Computed values

* HfZrO₄ (hafnium zirconium oxide) (space group Pc), Y_Hf-Al_Zr complex, polar orthorhombic phase, Hf and Zr in alternate (001) planes, charge -2, atom: Y with 7 O at 2.14 to 2.41 Å, part of the defect: HSE06 ΔSCF on r2SCAN geometries (remark: such values missed their lab check, which had only other elements) Y 3d BE shift referenced to the yttrium-on-hafnium defect with charge -1 -0.03 eV